When H abstraction from CH3OH* to give CH2OH* and H* on Mo(321) bearing 1.2 PhEt per nm² (1.67 nm² cell, PhEt: ethylbenzene) is calculated with harmonic transition-state theory on r2SCAN+rVV10//rev-vdW-DF2 (remark: the same calculation in rev-vdW-DF2 missed its lab check on clean surfaces' barriers; any barrier to entering the layer is left out), the log₁₀ of the reaction probability per gas-surface collision at 300 °C, without blocking by the layer is -0.2.
We ran harmonic transition-state theory on RPBE//rev-vdW-DF2 on the reaction SiH4* → SiH3* + H* on Si-terminated C54-TiSi2(111) precovered with 3.9 (Cp) per nm² (1.82 nm² cell) (remark: the layer has a lower arrangement that the search missed; the saddle has no imaginary mode on a rigid slab; the barrier may be too low, as DFT didn't follow the whole path) and found that its log₁₀ of the reaction probability per gas-surface collision at 300 °C, without blocking by the layer is -19.0.
We ran harmonic transition-state theory on RPBE//rev-vdW-DF2 on the reaction H2O* → OH* + H* on Ru(0001) precovered with 1.9 chd per nm² (1.59 nm² cell, chd: 1,3-cyclohexadiene) (remark: any barrier to entering the layer is left out) and found that its log₁₀ of the reaction probability per gas-surface collision at 300 °C, without blocking by the layer is -7.4.
When the reaction SiH2I2* → SiHI2* + H* on Si-terminated tetragonal MoSi2(112) precovered with 8.1 Cl per nm² (1.24 nm² cell) is calculated with harmonic transition-state theory on optB88-vdW//rev-vdW-DF2 (remark: the same calculation in rev-vdW-DF2 missed its lab check on clean surfaces' barriers; the layer has a lower arrangement that the search missed; the surface itself rearranges; the layer rearranges into a higher form than its reference, and a lower one may exist; may include a further rebuilding of the surface), the log₁₀ of the reaction probability per gas-surface collision at 300 °C, without blocking by the layer is -20.3.
We ran harmonic transition-state theory on r2SCAN+rVV10//rev-vdW-DF2 on the reaction Ni(EtCp)2* → Ni(cyclo[C(CHCH3)CHCHCHCH])(EtCp)* + H* on Ni/Si-terminated NiSi(111) precovered with 2.6 H per nm² (1.54 nm² surface supercell) (remark: the same calculation in rev-vdW-DF2 missed its lab check on clean surfaces' barriers; any barrier to entering the layer is left out; may be too fast, as any rise to the separated fragments isn't counted) and found that its log₁₀ of the reaction probability per gas-surface collision at 300 °C, without blocking by the layer is -0.8.
When SiHCl3* → SiCl3* + H* on Mo3Si(110), Si-terminated, 3.0 CO nm⁻² precoverage (1.35 nm² surface supercell) is calculated with harmonic transition-state theory on RPBE//rev-vdW-DF2 (remark: any barrier to entering the layer is left out; may be too fast, as any rise to the separated fragments isn't counted), the log₁₀ of the reaction probability per gas-surface collision at 300 °C, without blocking by the layer is -8.7.
When AlI3* → AlI2* + I* on Rh-precovered Al/Rh-terminated RhAl(110) (15.8 Rh/nm²) (1.01 nm² surface supercell) is calculated with harmonic transition-state theory on r2SCAN+rVV10//rev-vdW-DF2 (remark: the same calculation in rev-vdW-DF2 missed its lab check on clean surfaces' barriers; the surface itself rearranges; may be too fast, as any rise to the separated fragments isn't counted), the log10 of the reactive sticking coefficient at 300 °C is 0.0.
When H transfer from adsorbed HCOOH to the surface, leaving adsorbed COOH, on Rh(211) already bearing 1.7 MeCp ligands per square nanometer (1.78 nm² surface supercell) is calculated with harmonic transition-state theory on r2SCAN+rVV10//rev-vdW-DF2 (remark: the same calculation in rev-vdW-DF2 missed its lab check on clean surfaces' barriers; the layer has a lower arrangement that the search missed; any barrier to entering the layer is left out; no saddle, as the path falls straight to the products; the slab's lower magnetic state isn't used), the log₁₀ of the reaction probability per gas-surface collision at 300 °C, without blocking by the layer is 0.0.
When the reaction IrCp(CO)2* → Ir(cyclo[CCHCHCHCH])(CO)2* + H* on Ir(111) precovered with 1.9 (Cp) per nm² (1.61 nm² surface supercell) is calculated with harmonic transition-state theory on rev-vdW-DF2 (remark: this method missed its lab check on clean surfaces' barriers; the layer has a lower arrangement that the search missed; may be too fast, as any rise to the separated fragments isn't counted), the log₁₀ of the reaction probability per gas-surface collision at 300 °C, without blocking by the layer is 0.0.
When the reaction NH3* → NH2* + H* on Si-terminated TaSi2(10-12) precovered with 7.9 N per nm² (1.53 nm² cell) is calculated with harmonic transition-state theory on rev-vdW-DF2 (remark: this method missed its lab check on clean surfaces' barriers; the barrier may be too high, as the path starts above the reactants' lowest state; the surface itself rearranges; the layer rearranges into a higher form than its reference, and a lower one may exist; the search may have missed a lower arrangement of the layer; may include a further rebuilding of the surface; any barrier to entering the layer is left out), the log₁₀ of the reaction probability per gas-surface collision at 300 °C, without blocking by the layer is -1.6.
We ran harmonic transition-state theory on RPBE//rev-vdW-DF2 on the reaction SiCl4* → SiCl3* + Cl* on Si-terminated PtSi(011) (axes b < a < c) precovered with 3.8 CH2CHCH2 per nm² (1.58 nm² surface supercell) (remark: the barrier may be too high, as the path starts above the reactants' lowest state; the barrier may be too low, as DFT didn't follow the whole path; may be too fast, as any rise to the separated fragments isn't counted) and found that its log₁₀ of the reaction probability per gas-surface collision at 300 °C, without blocking by the layer is -13.0.
We ran harmonic transition-state theory on RPBE//rev-vdW-DF2 on the reaction Co(EtCp)2* → Co(cyclo[C(CHCH3)CHCHCHCH])(EtCp)* + H* on Si-terminated CoSi2(111) precovered with 2.0 (EtCp) per nm² (1.49 nm² surface supercell) (remark: the layer rearranges into a higher form than its reference, and a lower one may exist; the search may have missed a lower arrangement of the layer; may be too fast, as any rise to the separated fragments isn't counted) and found that its log₁₀ of the reaction probability per gas-surface collision at 300 °C, without blocking by the layer is -31.3.
We ran harmonic transition-state theory on r2SCAN+rVV10//rev-vdW-DF2 on the reaction Sc(acac)3* → Sc(CH3C(O)CHC(CH2)O)(acac)2* + H* on Al/Sc-terminated Al3Sc(111) precovered with 3.4 C2H5 per nm² (2.03 nm² cell, acac: acetylacetonate) (remark: the same calculation in rev-vdW-DF2 missed its lab check on clean surfaces' barriers; any barrier to entering the layer is left out; may be too fast, as any rise to the separated fragments isn't counted) and found that its log₁₀ of the reaction probability per gas-surface collision at 300 °C, without blocking by the layer is -4.9.
When the reaction Cu(P(CH3)3)(acac)* → Cu(P(CH3)3)* + acac* on Al-terminated θ-CuAl2(001) precovered with 8.2 O per nm² (1.83 nm² cell, acac: acetylacetonate) is calculated with harmonic transition-state theory on optB88-vdW//rev-vdW-DF2 (remark: the same calculation in rev-vdW-DF2 missed its lab check on clean surfaces' barriers; the layer has a lower arrangement that the search missed; the saddle has no imaginary mode on a rigid slab; the surface itself rearranges; counts from the reactant's rearranged layer; the search may have missed a lower arrangement of the layer; any barrier to entering the layer is left out; the saddle is mainly another motion than the bond's breaking), the log₁₀ of the reaction probability per gas-surface collision at 300 °C, without blocking by the layer is 0.0.